Computed values

Task: estimate the GGA-PBEsol result for neutral Al on the Pd site (4-fold site) in Al4CuLa2Pd3 (P-4m2) (pure-element reservoirs, 30-atom supercell).
Answer: defect formation enthalpy ΔH_f 0.9 eV